First-principles data

Calculations on a surface O atom (bonded to H and Si, and to Al of the adsorbate; donating an H bond to O; 0.1 Å below the adsorbate-free surface's top heavy atom) beside the adsorbed product of the step O-H* + AlEt3 → O-AlEt2* + C2H6 on OH-terminated α-cristobalite SiO2(101) bearing 4.9 single Si–OH groups per square nanometer (at a coverage of 0.61/nm²) with HSE06 ΔSCF on r2SCAN+rVV10 geometries (remark: its lab check passed, but had no case like this; the product may have lower forms) yield an O 1s BE (vs. E_vac of the adsorbate-free surface, one-point calibration to experiment) of 539.61 eV and an oxygen 1s core-electron binding energy shift (ΔCEBE) from the same level in the substrate of 1.66 eV.